We ran r2SCAN on ZrRuPdIn (F-43m, cubic) and found that its spectral reflectance R(λ) at 450 nm is 50 %, its spectral reflectance R(λ) at 550 nm is 47 %, its spectral reflectance R(λ) at 633 nm is 46 % and its spectral reflectance R(λ) at 650 nm is 47 %.

We ran r2SCAN on Ta4ZnGa (P4/mcc, tetragonal) and found that its spectral reflectance R(λ) at 450 nm is 49 %, its spectral reflectance R(λ) at 550 nm is 53 %, its spectral reflectance R(λ) at 633 nm is 53 % and its spectral reflectance R(λ) at 650 nm is 53 %.

When MgInSi (P2_1/m, monoclinic) is calculated with r2SCAN, the spectral reflectance R(λ) at 450 nm is 57 %, the spectral reflectance R(λ) at 550 nm is 54 %, the spectral reflectance R(λ) at 633 nm is 57 % and the spectral reflectance R(λ) at 650 nm is 58 %.

We ran r2SCAN on Nb3PtN (Cmcm, orthorhombic) and found that its spectral reflectance R(λ) at 450 nm is 55 %, its spectral reflectance R(λ) at 550 nm is 60 %, its spectral reflectance R(λ) at 633 nm is 60 % and its spectral reflectance R(λ) at 650 nm is 60 %.

When ordered Cr2Sn0.5Ge0.5N (P-6m2, hexagonal) is calculated with r2SCAN, the spectral reflectance R(λ) at 450 nm is 48 %, the spectral reflectance R(λ) at 550 nm is 51 %, the spectral reflectance R(λ) at 633 nm is 54 % and the spectral reflectance R(λ) at 650 nm is 54 %.

We ran r2SCAN on Y5Ga2B8 (P4/mbm, tetragonal) and found that its spectral reflectance R(λ) at 450 nm is 44 %, its spectral reflectance R(λ) at 550 nm is 47 %, its spectral reflectance R(λ) at 633 nm is 48 % and its spectral reflectance R(λ) at 650 nm is 48 %.

We ran r2SCAN on La2Pt6SnB (R-3m, rhombohedral) and found that its spectral reflectance R(λ) at 450 nm is 46 %, its spectral reflectance R(λ) at 550 nm is 55 %, its spectral reflectance R(λ) at 633 nm is 58 % and its spectral reflectance R(λ) at 650 nm is 57 %.

When ordered SrIn0.75Ga0.25 (Pmm2, orthorhombic) is calculated with r2SCAN, the spectral reflectance R(λ) at 450 nm is 53 %, the spectral reflectance R(λ) at 550 nm is 54 %, the spectral reflectance R(λ) at 633 nm is 57 % and the spectral reflectance R(λ) at 650 nm is 58 %.

When ScPt5 (C2/m) is calculated with r2SCAN, the spectral reflectance R(λ) at 450 nm is 58 %, the spectral reflectance R(λ) at 550 nm is 59 %, the spectral reflectance R(λ) at 633 nm is 60 % and the spectral reflectance R(λ) at 650 nm is 61 %.

When Y3W2N6 (I4/mmm, tetragonal) is calculated with r2SCAN, the spectral reflectance R(λ) at 450 nm is 31 %, the spectral reflectance R(λ) at 550 nm is 21 %, the spectral reflectance R(λ) at 633 nm is 17 % and the spectral reflectance R(λ) at 650 nm is 17 %.

We ran r2SCAN on SrRh2B2 (I4/mmm, tetragonal) and found that its spectral reflectance R(λ) at 450 nm is 35 %, its spectral reflectance R(λ) at 550 nm is 39 %, its spectral reflectance R(λ) at 633 nm is 39 % and its spectral reflectance R(λ) at 650 nm is 38 %.

We ran r2SCAN on Ag4Zn5Sn (Immm, orthorhombic) and found that its spectral reflectance R(λ) at 450 nm is 57 %, its spectral reflectance R(λ) at 550 nm is 69 %, its spectral reflectance R(λ) at 633 nm is 77 % and its spectral reflectance R(λ) at 650 nm is 78 %.

When SrAg4Ga (Cmmm, orthorhombic) is calculated with r2SCAN, the spectral reflectance R(λ) at 450 nm is 66 %, the spectral reflectance R(λ) at 550 nm is 72 %, the spectral reflectance R(λ) at 633 nm is 76 % and the spectral reflectance R(λ) at 650 nm is 76 %.

We ran r2SCAN on Mo2Fe3Ni (P6_3/mmc, hexagonal) and found that its spectral reflectance R(λ) at 450 nm is 63 %, its spectral reflectance R(λ) at 550 nm is 63 %, its spectral reflectance R(λ) at 633 nm is 63 % and its spectral reflectance R(λ) at 650 nm is 63 %.

When TiNbAuZn (Pmmm, orthorhombic) is calculated with r2SCAN, the spectral reflectance R(λ) at 450 nm is 48 %, the spectral reflectance R(λ) at 550 nm is 50 %, the spectral reflectance R(λ) at 633 nm is 54 % and the spectral reflectance R(λ) at 650 nm is 55 %.

When MgAu3 (P6_3/mmc, hexagonal) is calculated with r2SCAN, the spectral reflectance R(λ) at 450 nm is 55 %, the spectral reflectance R(λ) at 550 nm is 80 %, the spectral reflectance R(λ) at 633 nm is 86 % and the spectral reflectance R(λ) at 650 nm is 87 %.